First-principles data

Crystal, Case, Method, Result
gaseous Rh(SiH3)(CO)4, name: tetracarbonyl(silyl)rhodium, ωB97M-V without VV10//ωB97X-D3(BJ), dipole moment 1.23 D
gaseous RhH(C2H4)2(acac)(OH), acac: acetylacetonate, ωB97X-D3(BJ), dipole moment 3.83 D
an isolated pair of neutral C and V atoms, "lowest electronic state found, positive if the V end is positive", scalar-relativistic r2SCAN, dipole moment (1.4 Å apart) 5.28 D
gaseous VCl3(NEt2), -, PBE0-D3(BJ), dipole moment 4.78 D; HOMO energy -7.31 eV; calculated HOMO-LUMO gap 3.81 eV; zero-point energy 376.9 kJ/mol; standard entropy at 298 K 492 J/(mol K); harmonic wavenumber of the strongest infrared band 475 cm-1